DFT results

| crystal | symmetry | method | atomic volume [A^3/atom] |
|---|---|---|---|
| AgAlCl4 | C2/m | PET-OMat-S+D3(BJ) (machine-learned potential) | 22.4 |